Simulation summary

Experimentally, unstrained FeBr2 (hexagonal, P-3m1) has an ordered moment of 4.4 μB (for Fe, neutron diffraction). LDA predicts that CdI2-type FeBr2 (space group P-3m1) (under uniaxial strain of -1% in the [11-20] direction) has a DOS within ~0.2 eV of EF of 0.837 states/eV per atom, an average Fermi velocity of 1.268 10⁵ m/s, a spin polarization near the Fermi level of -99.97 %, a largest on-site spin moment of 3.470 μ_B, a strain energy Es of 0.415 meV/atom and a uniaxial tensile stress (negative in compression) of -0.700 GPa.
PBE predicts that CaGaAl2As (space group P3m1) (-3% uniaxial strain along [0001], other dimensions held) has a mean nearest-neighbour distance of 2.635 Å, a shortest Ca–neighbor distance in the first coordination shell of 2.979 Å and a longest Ca bond length in the first coordination shell of 3.058 Å.